DFT-PBE run on BaAuSn3 in I4mm, (101) surface finished: surface energy γ = 0.54 J m⁻²
DFT-r2SCAN run on orthorhombic RbNaTiO3 in Cmcm finished: calculated E_g (direct) = 4.15 eV